MgSn5Te6 in C2/m, at 300 K by r²SCAN+rVV10 -> 50% thermal conductivity accumulation frequency 34 1/cm, 90% thermal conductivity accumulation frequency 82 1/cm
PbSb2O6-type calcium metaantimonate in #162, at 600 K by r²SCAN -> 50% thermal conductivity accumulation frequency 87 1/cm, 90% thermal conductivity accumulation frequency 264 1/cm
chalcopyrite zinc germanium dinitride, at 600 K by r²SCAN -> 50% thermal conductivity accumulation frequency 81 1/cm, 90% thermal conductivity accumulation frequency 185 1/cm
MgHfN₂ in #62, at 300 K by r²SCAN -> 50% thermal conductivity accumulation frequency 61 1/cm, 90% thermal conductivity accumulation frequency 135 1/cm
Cd₂SnGeP₄ in #82, at 300 K by r²SCAN -> 50% thermal conductivity accumulation frequency 39 1/cm, 90% thermal conductivity accumulation frequency 75 1/cm
silicon ditelluride in #14, at 600 K by r²SCAN+rVV10 -> 50% thermal conductivity accumulation frequency 27 1/cm, 90% thermal conductivity accumulation frequency 110 1/cm
AlVMoO7 in Pnma, at 600 K by r²SCAN -> 50% thermal conductivity accumulation frequency 95 1/cm, 90% thermal conductivity accumulation frequency 568 1/cm
MnCrO₃ in #2, at 300 K by r²SCAN+U -> 50% thermal conductivity accumulation frequency 98 1/cm, 90% thermal conductivity accumulation frequency 247 1/cm
Zn₂FeAl₃O₈ in #166, at 600 K by r²SCAN+U -> 50% thermal conductivity accumulation frequency 91 1/cm, 90% thermal conductivity accumulation frequency 286 1/cm
CaAl2Si2-type BaCd₂As₂ in #164, at 300 K by r²SCAN+rVV10 -> 50% thermal conductivity accumulation frequency 40 1/cm, 90% thermal conductivity accumulation frequency 66 1/cm
BiMg2ScO6 in R3, at 600 K by r²SCAN -> 50% thermal conductivity accumulation frequency 63 1/cm, 90% thermal conductivity accumulation frequency 126 1/cm
Li₅TcO₆ in #12, at 300 K by r²SCAN -> 50% thermal conductivity accumulation frequency 96 1/cm, 90% thermal conductivity accumulation frequency 311 1/cm